Calculated properties

AlCuSnTe4 [#82]
functional: r²SCAN
lowest zone-center optical phonon frequency (negative if imaginary): 55.12 cm⁻¹